When neutral V_Y (next to 1 In and 5 Se) in InSe4Y5 in I4/m, tetragonal (vs. pure elements, 30 atoms/cell) is calculated with LDA (remark: doubtful: it includes the strain energy of another functional's geometry), the formation energy is 2.37 eV.
We ran r2SCAN on a neutral Y interstitial in Y5Rh2Pt in Fmmm (32-atom cell, from the pure elements) and found that its formation energy is 2.54 eV.
When neutral V_Cu in Cu2SiTe4 in I-42m, tetragonal (vs. pure elements, 35 atoms/cell) is calculated with SevenNet-0 (machine-learned potential), the formation energy is 0.43 eV.
When neutral V_Al (site 2 of 5) in Al4As3Sb in Amm2, orthorhombic (vs. pure elements, 48 atoms/cell) is calculated with r2SCAN (remark: doubtful), the formation energy is 3.32 eV.
When a neutral In vacancy in Hf2Pt2InSb in Fdd2 (24-atom cell, from the pure elements) is calculated with LDA (remark: doubtful: it includes the strain energy of another functional's geometry), the formation energy is 4.15 eV.
We ran HSE06 on neutral Hf_Zn in HfN2Zn in I-42d, tetragonal (vs. pure elements, 32 atoms/cell) (remark: doubtful: it includes the strain energy of another functional's geometry) and found that its formation energy is -0.51 eV.
When neutral Mg_Pt in MgPt2SnSr in I-4m2, tetragonal (vs. pure elements, 25 atoms/cell) is calculated with HSE06 (remark: doubtful: it includes the strain energy of another functional's geometry), the formation energy is 1.90 eV.
When neutral S_i in Pb6S2Se3Te in P-3m1, trigonal (vs. pure elements, 36 atoms/cell) is calculated with HSE06, the formation energy is 1.47 eV.